DFT results

When a C atom (bonded to 3 H and Si; one of 3 alike) of intact adsorbed SiMe3(OH) on a-HfO₂ with OH coverage of 6.7 nm⁻² (adsorbed at a surface density of 0.84 × 10¹⁴ per cm²) is calculated with r²SCAN+rVV10 (remark: one small patch, and a learned potential made the glass), the length of the C–H bond is 1.09 Å, the length of the C–Si bond is 1.87 Å and the Δz above the uppermost heavy atom of the adsorbate-free surface is -0.8 Å.
We ran r²SCAN+rVV10 on a C atom (in C2H5; bonded to 2 H and C, and to Ga of the surface) of reacted GaEt3 (split into C4H10Ga (on O) and C2H5 (on Ga)) on bare β-Ga₂O₃ (010) surface (adsorbed at a surface density of 0.73 × 10¹⁴ per cm²) (remark: the surface is metastable, as it has a lower form; other products may be lower) and found that its length of the C–H bond is 1.09 Å, its length of the C–C bond is 1.53 Å, its interatomic distance of the C-Ga bond (adsorbate to substrate) is 1.96 Å and its Δz above the uppermost heavy atom of the adsorbate-free surface is 1.7 Å.
When a C atom (bonded to 3 H and Al; one of 2 alike) of intact adsorbed AlMe2Cl on F–Si(100)(2×1) with one Si–F bond per dimer atom (adsorbed at a surface density of 0.85 × 10¹⁴ per cm²) is calculated with r²SCAN+rVV10 (remark: at best metastable, as a reacted form is lower), the length of the C–H bond is 1.09 Å, the length of the C–Al bond is 1.93 Å and the Δz above the uppermost heavy atom of the adsorbate-free surface is 2.8 Å.
When a C atom (bonded to H and 2 C; one of 4 alike) of intact adsorbed HfCp2Cl2 on hydroxylated m-ZrO₂(-111) slab with 4.5 bridge-bonded OH per nm² of surface (adsorbed at a surface density of 0.75 × 10¹⁴ per cm²) is calculated with r²SCAN+rVV10 (remark: partly dissociated, with a bond stretched by over 18%; at best metastable, as a reacted form is lower; a bond of the surface opens), the length of the C–H bond is 1.08 Å, the shortest C–C bond is 1.37 Å, the C-C bond length (max) is 1.43 Å and the Δz above the uppermost heavy atom of the adsorbate-free surface is 3.0 Å.
When a C atom (bonded to H and 2 C, and to Pt of the surface) of intact adsorbed acetylacetone (enol) on clean Pt(111) surface (adsorbed at a surface density of 0.94 × 10¹⁴ per cm²) is calculated with r²SCAN+rVV10, the length of the C–H bond is 1.09 Å, the shortest C–C bond is 1.43 Å, the C-C bond length (max) is 1.50 Å, the interatomic distance of the C-Pt bond (adsorbate to substrate) is 2.16 Å and the Δz above the uppermost heavy atom of the adsorbate-free surface is 2.1 Å.
When a C atom (bonded to H and 2 C; one of 5 alike) of intact adsorbed SiPh(OMe)3 on a-Al₂O₃ with OH coverage of 7.2 nm⁻² (adsorbed at a surface density of 0.45 × 10¹⁴ per cm²) is calculated with r²SCAN+rVV10 (remark: one small patch, and a learned potential made the glass; the surface is metastable, as it has a lower form), the length of the C–H bond is 1.08 Å, the length of the C–C bond is 1.39 Å and the Δz above the uppermost heavy atom of the adsorbate-free surface is 2.7 Å.
When a C atom (bonded to 3 H and C; one of 4 alike) of intact adsorbed Si(OEt)4 on dried amorphous SiO₂ surface with strained, exposed Si and a free OH density of 1.4 nm⁻² (adsorbed at a surface density of 0.69 × 10¹⁴ per cm²) is calculated with r²SCAN+rVV10 (remark: one small patch, and a learned potential made the glass; the surface is metastable, as it has a lower form; at best metastable, as a reacted form is lower), the length of the C–H bond is 1.09 Å, the length of the C–C bond is 1.51 Å and the Δz above the uppermost heavy atom of the adsorbate-free surface is 2.3 Å.
We ran r²SCAN+rVV10 on a C atom (bonded to H, 2 C and Ru; one of 5 alike) of adsorbed RuCp2 (with a ligand detached from its metal) on pristine AlN(10-10) (adsorbed at a surface density of 1.08 × 10¹⁴ per cm²) (remark: partly dissociated, with a bond stretched by over 18%) and found that its length of the C–H bond is 1.08 Å, its length of the C–C bond is 1.43 Å, its length of the C–Ru bond is 2.14 Å and its Δz above the uppermost heavy atom of the adsorbate-free surface is 3.8 Å.